Calculated properties

## MgGa2HfO6 (R3)
DD-r2SCANH results
calculated energy band gap: 6.7 eV